DFT results

GaCr₃S₅ [P1, triclinic]; r2SCAN; electron m* at 24° relative to [11̄0]: 3.3 mₑ; electron m* at 28° relative to [110]: 4.8 mₑ; effective electron mass at 5° to the ab-plane normal: 7.2 mₑ
TlBi₂CrO₆ [R3, rhombohedral]; r2SCAN+U; m_n* parallel to the (001) plane: 0.72 mₑ; electron effective mass m_e* along the c direction: 0.76 mₑ